MoAl$_5$ in P6$_3$22 was studied in PBEsol, Reuss's bound at 300 K, where its PBEsol-calculated K$_{Reuss}$ at 300 K equals 120.9 GPa.
B2 MgTl was studied in PBEsol, Reuss's bound at 300 K, where its PBEsol-calculated K$_{Reuss}$ at 300 K equals 35 GPa.
Ac$_4$Ir$_3$ in I$\bar{4}$3d was studied in PBEsol, Reuss's bound at 300 K, where its PBEsol-calculated K$_{Reuss}$ at 300 K equals 69.6 GPa.
BaRh$_4$Sb$_{12}$ in Im$\bar{3}$ was studied in PBEsol, Reuss's bound at 300 K, where its PBEsol-calculated K$_{Reuss}$ at 300 K equals 91.4 GPa.
ThOsBN in P4/nmm was studied in PBEsol, Reuss's bound at 300 K, where its PBEsol-calculated K$_{Reuss}$ at 300 K equals 236 GPa.
Within PBEsol, Reuss's bound at 300 K, rock-salt titanium carbide in Fm$\bar{3}$m is found to have a PBEsol-calculated K$_{Reuss}$ at 300 K of 258.8 GPa. Measurements on TiC (Fm-3m) find a bulk modulus of 242 GPa (rock-salt).
Within PBEsol, Reuss's bound at 300 K, NiIn$_2$ in I4/mcm is found to have a PBEsol-calculated K$_{Reuss}$ at 300 K of 81.4 GPa.
Hf$_4$Zr$_4$N in P3m1 was studied in PBEsol, Reuss's bound at 300 K, where its PBEsol-calculated K$_{Reuss}$ at 300 K equals 116 GPa.
Within PBEsol, Reuss's bound at 300 K, HfAuAl in F-43m is found to have a PBEsol-calculated K$_{Reuss}$ at 300 K of 130.8 GPa.
Mo3P5 in P-6m2 was studied in PBEsol, Reuss's bound at 300 K, where its PBEsol-calculated K$_{Reuss}$ at 300 K equals 157.6 GPa.
Within PBEsol, Reuss's bound at 300 K, skutterudite rhodium triantimonide is found to have a PBEsol-calculated K$_{Reuss}$ at 300 K of 97.3 GPa. Measurements on RhSb3 (Im-3) find a bulk modulus of 95 GPa (skutterudite).
NbNi$_4$Ga$_4$ in P6$_3$/mmc was studied in PBEsol, Reuss's bound at 300 K, where its PBEsol-calculated K$_{Reuss}$ at 300 K equals 154.3 GPa.